Simulation summary

Si, Re_i, charge -1, spin 1, about Td symmetry, nucleus: Si with 4 Si at 2.31 to 2.39 Å and 1 Re at 2.46 Å, 2.46 Å from the atom with the most spin, mean of 4 alike / r2SCAN on HSE06 geometries (remark: sensitive to the k-mesh; the isotropic part lacks core polarization) / ²⁹Si a_iso -14.4 MHz / anisotropic HF interaction constant b for ²⁹Si (defined by A∥ = a + 2b) 4.71 MHz